Simulation summary

InSc<sub>3</sub>O<sub>6</sub> (Cm), in the InGa<sub>3</sub>O<sub>6</sub> lattice by PBEsol => mean distance to the nearest neighbour 1.956 Å, mean distance from the Sc site to its first shell of neighbours 1.993 Å
Sr<sub>2</sub>TiRuO<sub>6</sub> (I4/m), +2.4% (001) biaxial strain, out-of-plane dimension fixed by PBE => mean distance to the nearest neighbour 2.139 Å, shortest distance from O to its first shell of neighbours 1.960 Å, longest distance from O to its first shell of neighbours 2.024 Å
ZnNi<sub>2</sub>O<sub>4</sub> (Imma), in the ZnV<sub>2</sub>O<sub>4</sub> lattice by PBEsol => mean distance to the nearest neighbour 1.962 Å, mean distance from the Ni site to its 6 nearest neighbours 1.966 Å
ZrVAl6 (P4/mmm), +1.5% shear strain between [110] and [001] by PBEsol => mean distance to the nearest neighbour 2.740 Å, shortest distance from Zr to its first shell of neighbours 2.845 Å, longest distance from Zr to its first shell of neighbours 2.911 Å
Ni<sub>3</sub>Cu<sub>3</sub>Al<sub>2</sub> (R-3m), in the Ni<sub>3</sub>Cu<sub>3</sub>Sn<sub>2</sub> lattice by PBE => mean distance to the nearest neighbour 2.589 Å, mean distance from the Al site to its 14 nearest neighbours 2.787 Å
Cd2Bi2O7 (Fd-3m), on the lattice of Cd2Sb2O7 by PBE => mean distance to the nearest neighbour 2.113 Å, mean distance from the Bi site to its 6 nearest neighbours 2.057 Å
RbMg<sub>4</sub>ScAs<sub>4</sub> (P2/m), +3% (001) biaxial strain, out-of-plane dimension fixed by PBEsol => mean distance to the nearest neighbour 2.725 Å, shortest distance from Rb to its first shell of neighbours 3.193 Å, longest distance from Rb to its first shell of neighbours 3.775 Å
beta-BiI, +3% strain along the [100] axis, no transverse cell relaxation by PBE+D3(BJ) => mean distance to the nearest neighbour 3.094 Å, shortest distance from Bi to its first shell of neighbours 3.043 Å, longest distance from Bi to its first shell of neighbours 3.135 Å
TaNbW<sub>2</sub>O<sub>8</sub> (Cmm2), +2% (010) biaxial strain, out-of-plane dimension fixed by r²SCAN (remark: doubtful: the cells may differ in a second way, such as a distortion that only some of them made, so their differences needn't come from the stated change) => mean distance to the nearest neighbour 2.022 Å, shortest distance from O to its first shell of neighbours 1.951 Å, longest distance from O to its first shell of neighbours 2.180 Å
BaSiCS, 2D form by PBEsol => mean distance to the nearest neighbour 2.085 Å, height between the outermost atoms 4.179 Å, lattice constant a 3.686 Å
Ni<sub>2</sub>GeSi (Pmc2<sub>1</sub>), in the Pt<sub>2</sub>GeSi lattice by PBE => mean distance to the nearest neighbour 2.422 Å, mean distance from the Ni site to its 10 nearest neighbours 2.737 Å
SnSiGe<sub>2</sub> (P-4m2), +1.5% (100) biaxial strain, out-of-plane dimension fixed by PBE => mean distance to the nearest neighbour 2.537 Å, shortest distance from Ge to its first shell of neighbours 2.490 Å, longest distance from Ge to its first shell of neighbours 2.671 Å